DFT results

Within PBEsol, Ti5Cr (space group P-1) (remark: without LO-TO splitting) is found to have a highest-frequency Γ mode without LO–TO splitting of 264 cm^-1.
Within r²SCAN, trigonal InB3N3As (space group P3m1) is found to have a cell volume per atom of 12.3 Å³/atom.
rhombohedral BaSrAuZn (space group R3m) was studied in PBEsol (remark: without LO-TO splitting), where its highest-frequency Γ mode without LO–TO splitting equals 161 cm^-1.
Sc3HfZr2Ni6 (space group C2/m) (+2% biaxial strain in the (001) plane) was studied in PET-MAD-S 1.6 (machine-learned potential) (remark: without LO-TO splitting), where its highest-frequency Γ mode without LO–TO splitting equals 228 cm^-1.
GaCl2I (space group P-1) (at 1 GPa) was studied in HSE06+D3 (remark: without LO-TO splitting), where its highest-frequency Γ mode without LO–TO splitting equals 422 cm^-1.
tetragonal InGa (space group P4/mmm) was studied in HSE06, where its N(E) within ~0.2 eV of EF equals 0.354 states/eV per atom.
tetragonal KCuAl2Se4 (space group I-4) was studied in r²SCAN, where its effective mass of electrons equals 0.19 mₑ.
trigonal NbPt2S5Se (space group P3m1) was studied in GFN1-xTB (tight binding) (remark: doubtful: it relaxed to a cell whose proportions differ from the given one's by over 8%), where its lowest ω_opt(Γ) (< 0 if imaginary) equals -102.5 cm^-1.
tetragonal WNb2Si2 (space group P4/mbm) was studied in HISS, where its calculated energy gap equals 0.00 eV.
wurtzite BeO ((10-10) biaxial strain, ε = -2%) was studied in rMS-RPBEl, where its E_strained − E_unstrained equals 9.006 meV/atom and its mean in-plane normal stress in the tension-positive convention equals -10.20 GPa.
monoclinic GaAl5Sb5As (space group Cm) was studied in PET-OMAD-S (machine-learned potential), where its formation enthalpy equals -0.15 eV per atom.
Within PBEsol+DMFT, Ca2RuGa3 (space group R-3m) is found to have a largest persistent d-electron local moment in the paramagnet of 0.157 Bohr magnetons, a max. instantaneous d moment of 1.439 Bohr magnetons and a quasiparticle mass enhancement of 1.103.
Within PBEsol, monoclinic Sr6InGa2Si3 (space group C2) is found to have a longitudinal acoustic velocity (polycrystalline average) of 4.311 km/s, an aggregate shear-wave velocity VS of 2.606 km/s and a ΘD (elastic) of 278.2 K.
Within r²SCAN+D3(BJ), ZrS2 (space group R-3m) (+1.5% biaxial strain in the (0001) plane) is found to have a lattice strain perpendicular to the (0001) planes of -0.918 %.
Within PBEsol, monoclinic Au2ZnSiS2Se2 (space group C2) is found to have a cell volume per atom of 21.6 Å³/atom.
orthorhombic HfZrTi2N4 (space group Pmm2) was studied in PBEsol, where its ΘD (elastic) equals 651.9 K.